Within DFT (PBE), the (110) face of zinc-blende Si0.5Ge0.5 (d_slab = 3.9 Å, hydrogen termination) is found to have an E_vac − E_VBM of 5.0 eV.

Within DFT (PBEsol), TiZr2HfN4 (Pmm2) is found to have an electronic DOS in a window of about ±0.4 eV centered on the Fermi energy of 0.345 states/eV per atom.

Within LDA+U, V substituting for Mo (site 2 of 2) in W2Mo2SSe7 (Cm) (25% V) (remark: doubtful: the moment doesn't fit the electron count, so bands are partly filled on this k-mesh) is found to have a net spin magnetization integrated over the cell of 0.811 Bohr magnetons and a largest atomic spin magnetic moment of 0.853 Bohr magnetons.

Within DFT (PBEsol), a neutral O vacancy defect (Vac_O) (next to 2 Ta) in TaYO4 (I-4m2) (30 atoms per supercell, pure elements as reference) is found to have an energy of formation of 6.3 eV.